Computed values

When the Sn_Si-Cu_i associate in alpha-quartz silicon dioxide (P3221, No. 154) (charge +1) is calculated with r2SCAN, the Bader charge of one O atom 3.3 Å from the defect center is -1.58 e, the average net Bader charge of 2 oxygen atoms at a distance of 3.4 Å from the defect centre is -1.63 e, the Bader charge of one Si atom 3.5 Å from the defect center is 3.25 e, the Bader charge of one O atom 3.6 Å from the defect center is -1.63 e, the Bader charge of one Si atom 4.0 Å from the defect center is 3.25 e and the average net Bader charge of 2 silicon atoms at a distance of 4.1 Å from the defect centre is 3.25 e.